Calculated properties

## bare Cu(111) versus amorphous SiO2 with 4.1 OH per nm², initial uptake of Hf(NO3)4 after the inhibitor acetylacetone (enol) (100 Pa; a full layer wherever it stays), precursor at 10 Pa
transition-state theory on optB88-vdW//r2SCAN+rVV10 (no better than guessing on published processes) results
remark: r2SCAN+rVV10 missed its lab check on sticking probabilities; first steps on ideal surfaces, not a film's selectivity; one patch of a glass that a learned potential made; the slab has a lower form; this approach missed its lab check on selectivity; uptake on Cu(111) may be too high
log10 of the uptake rate on Cu(111) over that on SiO2 (250 °C): 2.4
log10 of the uptake rate on Cu(111) over that on SiO2 (350 °C): 3.0